Computed values

Q: What does r2SCAN+rVV10 shifted to the HSE06 gap give for triclinic C11H21O2P [No. 2]?
A: The principal refractive index at 589 nm (axis inclined 34° to c) is 1.59, the index of refraction at 45° to the a-axis for a wavelength of 589 nm is 1.65 and the principal refractive index at 589 nm (51° from b) is 1.72.

Q: What does r2SCAN+rVV10 shifted to the HSE06 gap give for orthorhombic C8H8O4W [No. 41]?
A: The refractive index at 589 nm for light polarized along a is 1.98, the RI at 589 nm (along b) is 2.05 and the refractive index along the c axis at 589 nm is 2.14.

Task: estimate the r2SCAN shifted to the HSE06 gap + SOC result for trigonal CdAt2 [No. 164].
Answer: ordinary-ray index of refraction at a wavelength of 589 nm 3.02 and refractive index along the c axis at 589 nm 3.03

Q: What does r2SCAN shifted to the HSE06 gap give for trigonal YPdTeO6 [No. 163]?
A: The ordinary-ray index of refraction at a wavelength of 589 nm is 2.42 and the refractive index along the c axis at 589 nm is 2.08.

Task: estimate the r2SCAN+rVV10 shifted to the HSE06 gap result for monoclinic RbNaHfS3 [No. 15].
Answer: index of refraction at 22° to the a-axis for a wavelength of 589 nm 2.11, RI at 589 nm (along b) 2.24 and principal refractive index at 589 nm (axis inclined 11° to c) 2.31

Q: What does r2SCAN shifted to the HSE06 gap give for monoclinic SrZnPuO5 [No. 15]?
A: The principal refractive index at 589 nm (6° from b) is 2.15, the refractive index at 589 nm nearly normal to the bc plane is 2.21 and the principal refractive index at 589 nm (axis inclined 5° to c) is 2.39.

Task: estimate the r2SCAN shifted to the HSE06 gap result for orthorhombic ScIn3F6 [No. 69].
Answer: refractive index at 589 nm for light polarized along a 3.29, RI at 589 nm (along b) 2.06 and refractive index along the c axis at 589 nm 2.15

Task: estimate the r2SCAN shifted to the HSE06 gap result for orthorhombic KAg2ZnF5 [No. 71].
Answer: refractive index at 589 nm for light polarized along a 1.62, RI at 589 nm (along b) 1.61 and refractive index along the c axis at 589 nm 1.63

Task: estimate the r2SCAN+rVV10 shifted to the HSE06 gap result for NaAcSe2 [I41/amd].
Answer: ordinary-ray index of refraction at a wavelength of 589 nm 2.42 and refractive index along the c axis at 589 nm 2.40

Task: estimate the r2SCAN shifted to the HSE06 gap result for orthorhombic Ac2FeN3 [No. 71].
Answer: refractive index at 589 nm for light polarized along a 2.90, RI at 589 nm (along b) 4.37 and refractive index along the c axis at 589 nm 3.79

Q: What does r2SCAN+U shifted to the HSE06 gap give for tetragonal AlTi2O4 [No. 82]?
A: The ordinary-ray index of refraction at a wavelength of 589 nm is 1.26 and the refractive index along the c axis at 589 nm is 2.56.

Task: estimate the r2SCAN+rVV10 shifted to the HSE06 gap result for rhombohedral K4La3PrSe8 [No. 166].
Answer: ordinary-ray index of refraction at a wavelength of 589 nm 2.47 and refractive index along the c axis at 589 nm 2.29